DFT results

| compound | symmetry | case | functional | result |
|---|---|---|---|---|
| SrGe3 | I4/mmm, tetragonal | - | r2SCAN | near-Fermi-level density of states (DOS, window half-width ≈ 0.4 eV) 0.375 states/eV per atom |
| VCuZn6 | P4/mmm | neutral V vacancy, 32-atom cell | optB88-vdW | near-Fermi-level density of states (DOS, window half-width ≈ 0.4 eV) 0.374 states/eV per atom; spin polarization near the Fermi level 10.15 %; net spin magnetic moment per cell 1.375 μ_B; largest on-site spin moment 0.836 μ_B |
| Zr3GaC2 | P63/mmc | neutral Zr-on-Ga antisite, 36-atom cell | HSE06 | near-Fermi-level density of states (DOS, window half-width ≈ 0.4 eV) 0.215 states/eV per atom |
| YMnGe | Pnma, orthorhombic | substitutional Mo impurity at the Mn site, 1/8 substitution | HSE06 | near-Fermi-level density of states (DOS, window half-width ≈ 0.4 eV) 0.442 states/eV per atom; spin polarization near the Fermi level -1.01 %; net spin magnetic moment per cell 3.746 μ_B; largest on-site spin moment 4.098 μ_B |